Simulation summary

crystal  symmetry  theory  computed energy gap [eV]
LiBi$_{4}$Cu$_{3}$W$_{8}$O$_{32}$  P$\bar{1}$, triclinic  HSE  2.65